Crystal, Symmetry, Method, Volume [Å³/atom]
Ga₃AlIn₆P₁₀, Pm, SevenNet-l3i5 (machine-learned potential), 24.2
Ca2Ru2BC, P4mm, HSE06 hybrid DFT, 20.4
Ru₂SbAsS₂, P2₁, HSE06 hybrid DFT, 17.1
niobium disulfide, P4₂/mnm, PET-OMAD-S (machine-learned potential), 19.6
ScAuIn, P-62m, r2SCAN meta-GGA, 20.4
Al₅Ru₂Mn, I4/mmm, DFT (PBEsol), 13.4
In₃Os, P4₂/mnm, AM05, 22.3
Sb2STe2, P2/m, HSE06+D3(BJ), 28.0
Pd10Au2InBi3, Pmmm, PET-OMAD-S (machine-learned potential), 16.9
CaRbCsH₄, Cmcm, r2SCAN meta-GGA, 22.4
NaBeP, P4/nmm, r2SCAN+D4, 15.6
AuRhSrBa₃, Pmm2, r2SCAN meta-GGA, 37.7
MnRbCs₂O₄, Imm2, r2SCAN meta-GGA, 22.7
ZnSr₂Ba₂, Fmmm, r2SCAN meta-GGA, 48.7
Rb₄TeSSe₄, Cm, SG4, 33.4
Al₄Si, I4/m, r2SCAN meta-GGA, 15.4
Co2VSiGe, Cmcm, PET-OMat-S (machine-learned potential), 13.1
Sn₂Ti₂ZrHfS₁₂, P1, rev-vdW-DF2, 21.8
chalcopyrite cadmium germanium arsenide, -, PET-MAD-S 1.6 (machine-learned potential), 25.3
Ag₅LiY₄La₂, I4/mmm, r2SCAN meta-GGA, 25.2
Sn₂CdPbTe₃Se, Pmmm, PET-OMat-S (machine-learned potential), 31.3
RaLi₂GeTeSe₃, Cm, HSE06 hybrid DFT, 28.4
GaAl₅N₅P, R3, r2SCAN meta-GGA, 11.9
ordered ZrSe₀.₇₅S₀.₂₅, C2, DFT (PBEsol), 18.9
In₆NP₄As, R3, HSE06 hybrid DFT, 24.0
Nb₂TaHf₃C₆, C2/m, r2SCAN meta-GGA, 11.8
Ag₂RbCsBr₆, I-4m2, r2SCAN meta-GGA, 32.0
AlGa₄InSb₆, Cm, r2SCAN+D4, 29.5
Nb4CrN5, I4/m, MACE-MPA-0 (machine-learned potential), 10.7
Al₃GaN₂As₂, P1, r2SCAN meta-GGA, 15.7
Zn₂MgS₂Te, Imm2, r2SCAN+D4, 23.3
Al₂In₈AsPSb₈, C222, r2SCAN meta-GGA, 32.3